Calculated properties

## Be1 Cd4 Te5 [Imm2]
DFT-HSE06 results
calculated VBM–CBM gap: 1.8 eV

## Sc2SiTe [P63/mmc]
DFT-r2SCAN results
calculated VBM–CBM gap: 0.0 eV

## S6 Y5 [C2/m]
r2SCAN+rVV10 results
calculated VBM–CBM gap: 0.0 eV

## Cs2 Li1 Ta1 Te4 [Fddd]
DFT-HSE06 results
calculated VBM–CBM gap: 2.1 eV

## Ag2 Cd1 Sn1 Te4 [I-4]
HSEsol results
calculated VBM–CBM gap: 0.8 eV

## Ca3N2 [R-3c]
DFT-HSE06 results
calculated VBM–CBM gap: 1.7 eV
expt.: Ca3N2 (α, anti-bixbyite, Ia-3): band gap = 1.55 eV

## Ga4 Mn1 S8 Zn1 [P-4]
r2SCAN+rVV10 results
calculated VBM–CBM gap: 2.5 eV

## Al3 Br12 La1 [P3_121]
DD-RSH-CAM with spin-orbit coupling results
calculated VBM–CBM gap: 6.7 eV

## La6MoO12 [R-3]
DFT-HSE06 results
calculated VBM–CBM gap: 3.7 eV

## rock-salt TaC [Fm-3m]
DFT-PBEsol results
calculated VBM–CBM gap: 0.0 eV

## As1 Ba4 Bi1 O1 [I4mm]
DD-r2SCANH with spin-orbit coupling results
calculated VBM–CBM gap: 1.0 eV

## Cd1 K2 O2 [Pbcn]
DFT-HSE06 results
calculated VBM–CBM gap: 2.7 eV